DFT results

[r2SCAN+U] NaO3 (sodium ozonide) (#44): absolute ratio of negative- to positive-Grüneisen mode contributions to thermal expansion at 300 K, calculated with r²SCAN+U = 0.00 %, lowest linear thermal expansivity αL in any direction at 300 K computed with r2SCAN+U = -0.3 ×10⁻⁶ K⁻¹, r2SCAN+U maximum principal thermal expansivity at 300 K = 66.2 ×10⁻⁶ K⁻¹
[r2SCAN] NbSi (#63): r2SCAN resistivity of a square wire of width 8 nm at 300 K, including any spin-orbit correction = 32.6 μΩ·cm, τ_Drude (300 K, r2SCAN, SOC-corrected where applicable) = 5.1 fs, phonon-limited resistivity at 77 K from the Ziman formula (r2SCAN, including any spin-orbit correction) = 5.65 μΩ·cm, Drude plasma frequency from r2SCAN, SOC-corrected where applicable = 5.52 eV, d ln ρe-ph/dT at T = 300 K (r2SCAN, SOC-corrected where applicable) = 0.361 % per K, ρ_max/ρ_min over crystal directions = 1.70
[r2SCAN] ZnRh3Sc2 (#164), (10-10) surface: workfunction = 3.62 eV
[HSE06] rhombohedral Bi2Te3 (R-3m): net magnetic moment μ = 0.00 μ_B/atom